DFT results

| compound | space group | system | method | ⟨v_F⟩ [×10⁵ m/s] |
|---|---|---|---|---|
| ScCoB4 | Pbam | r2SCAN structure, axes c < a < b | HSE06 | 4.05 |